Computed values

Q: What does DFT (PBEsol) give for the (112̄0) ordered In₀.₅Ga₀.₅N surface (P3m1) (10.1 Å thick film)?
A: The E_vac − E_VBM is 5.44 eV.